First-principles data

PBEsol run on tetragonal silver gallium sulfide (remark: doubtful: two programs disagree under PBEsol) finished: theoretical largest E_g near the Fermi energy = 0.954 eV, theoretical ε(lowest unoccupied) − ε(highest occupied) = 0.954 eV; vs lab value: band gap = 2.6 eV (chalcopyrite, direct, approximate)
HSE06 run on PtCu3 (100) surface (space group I4/mmm), 3.7 Å thick film (remark: doubtful: it includes the strain energy of another functional's geometry) finished: γ_surf = 1.6 J m⁻²
HISS run on Al4PAsSb2 (space group P3m1), (11-20) surface, 8.3 Å film (remark: doubtful: it includes the strain energy of another functional's geometry) finished: γ_surf = 0.6 J m⁻²
HSE03 run on Ta2WMo2Si3 (space group C2/c), substitutional lead impurity at the tantalum site, 1-in-8 replacement finished: density of electronic states g(E) within roughly 0.4 eV on either side of the Fermi level = 0.425 states/eV per atom
optPBE-vdW run on Ta7In (space group Cmmm) finished: density of electronic states g(E) within roughly 0.4 eV on either side of the Fermi level = 0.851 states/eV per atom
r²SCAN+rVV10 run on Y4PdAg2Ga (space group R-3m), substitutional cadmium impurity at the gallium site, 1-in-4 replacement finished: substitution energy E_sub = 0.6 eV
HSE06 run on Y3Si (010) surface (space group Pnma), 13.6 Å thick film finished: density of electronic states g(E) within roughly 0.2 eV on either side of the Fermi level = 0.770 states/eV per atom
BEEF-vdW run on KNa2VSe4 (space group I-42m), (100) surface, 11.2 Å film finished: ionization energy = 5.8 eV
HSE06 run on Y3Te2Se (001) surface (space group I4/mmm), 9.1 Å thick film (remark: doubtful: it includes the strain energy of another functional's geometry) finished: γ_surf = 0.2 J m⁻²
PBEsol+DMFT run on PtPd2Te6 (space group P-3m1) finished: largest local d moment surviving at long times in the paramagnet = 0.037 Bohr magnetons, largest instantaneous d-electron local moment = 0.822 Bohr magnetons
HSE06 run on NbNi (space group P4/nmm) finished: density of electronic states g(E) within roughly 0.4 eV on either side of the Fermi level = 0.511 states/eV per atom, shear modulus (VRH average) = 78.14 GPa, E_VRH = 208.6 GPa, C11 = 277.2 GPa, C12 = 189.4 GPa, C13 = 160.1 GPa; vs lab value: NbNi (amorphous): Young's modulus = 130 GPa
PBEsol run on Ga6AlSb7 (space group P1), neutral vacant gallium site (site 4 of 6), calculated in a cell of 28 atoms finished: theoretical ε(lowest unoccupied) − ε(highest occupied) = 0.000 eV
r²SCAN+SOC run on CsRbTe3 (space group Cmc21) finished: conduction-band effective mass = 0.45 m_e
HSE06+D3 run on TiP2S6 (space group R3), isolated sheet, 1L nanosheet finished: ionization energy = 7.0 eV
CAM-B3LYP run on Li2MgRuO4 (space group P2/m), neutral antisite magnesium on the lithium sublattice (site 1 of 2), calculated in a cell of 32 atoms finished: theoretical ε(lowest unoccupied) − ε(highest occupied) = 4.117 eV, total spin moment m_s of the cell = 7 Bohr magnetons, largest atomic spin magnetic moment = 1.337 Bohr magnetons
LDA run on BaSr2Fe2O6 (space group I4/mmm), (101) surface, 3.8 Å film (remark: not the ground state) finished: electron affinity = 3.2 eV
HSE06 run on IrCo3Si2 (space group Pmc21) finished: density of electronic states g(E) within roughly 0.4 eV on either side of the Fermi level = 0.214 states/eV per atom, spin polarization near the Fermi level = -5.55 %, largest atomic spin magnetic moment = 1.642 Bohr magnetons
r²SCAN run on WSTe (space group Cm), neutral antisite tellurium on the sulfur sublattice (site 4 of 4), calculated in a cell of 24 atoms finished: theoretical largest E_g near the Fermi energy = 0.819 eV, theoretical ε(lowest unoccupied) − ε(highest occupied) = 0.819 eV
HSE06 run on MgLaCu2Si2 (space group C2/m), neutral vacant magnesium site, calculated in a cell of 24 atoms finished: density of electronic states g(E) within roughly 0.4 eV on either side of the Fermi level = 0.367 states/eV per atom
DD-r²SCANH run on Mg5ZnN4 (space group Pmmn) finished: theoretical largest E_g near the Fermi energy = 2.664 eV, theoretical ε(lowest unoccupied) − ε(highest occupied) = 2.664 eV
MACE-MPA-0 (machine-learned potential) run on Sn2Ge4Te5S (space group Pm) finished: mean atomic volume = 31 Å^3/atom
HSE06 run on CdGaSbS (space group R3m), substitutional mercury impurity at the gallium site, 1-in-7 replacement finished: theoretical largest E_g near the Fermi energy = 0.476 eV, theoretical ε(lowest unoccupied) − ε(highest occupied) = 0.000 eV
HSE06 run on Ga2Al2AsSb3 (space group Cm), (010) surface, 4.3 Å film finished: theoretical VBM–CBM gap = 2.0 eV
r²SCAN run on Hf2Ge (space group I4/mcm), substitutional lutetium impurity at the hafnium site, 1-in-16 replacement finished: density of electronic states g(E) within roughly 0.4 eV on either side of the Fermi level = 0.451 states/eV per atom
HSE06 run on Hf3VC4 (space group Pm-3m), neutral C vacancy (next to 6 Hf), 32-atom cell finished: density of electronic states g(E) within roughly 0.4 eV on either side of the Fermi level = 0.293 states/eV per atom
PBEsol+DMFT run on BaSrCaFeO6 (space group F-43m) finished: largest local d moment surviving at long times in the paramagnet = 2.647 Bohr magnetons, largest instantaneous d-electron local moment = 2.956 Bohr magnetons
LDA run on Mg2Ga5 (space group I4/mmm), substitutional indium impurity at the magnesium site, 1-in-12 replacement finished: density of electronic states g(E) within roughly 0.4 eV on either side of the Fermi level = 0.286 states/eV per atom
PET-OMat-S (machine-learned potential) run on Pb4SnSeTe4 (space group I4mm), (110) surface, 12.7 Å film finished: γ_surf = 0.1 J m⁻²
rev-vdW-DF2 run on Sc2Pd5Au5 (space group C2/m), substitutional copper impurity at the gold site (next to 4 Au, 6 Pd and 2 Sc), 1-in-15 replacement finished: density of electronic states g(E) within roughly 0.4 eV on either side of the Fermi level = 0.331 states/eV per atom
PBEsol run on CaPb2Br6, neutral vacant bromine site (next to 1 Ca and 2 Pb) in a sheet, calculated in a cell of 27 atoms finished: total spin moment m_s of the cell = 1 Bohr magnetons, largest atomic spin magnetic moment = 0.168 Bohr magnetons
mBEEF run on Ca4ZrPd5 (101) surface (space group P4/mmm), 10.1 Å thick film (remark: doubtful: it includes the strain energy of another functional's geometry) finished: γ_surf = 1.2 J m⁻²
PET-OMat-S (machine-learned potential) run on CdHg3STe3 (space group Pmm2), substitutional silver impurity at the cadmium site, 1-in-4 replacement finished: substitution energy E_sub = 1.1 eV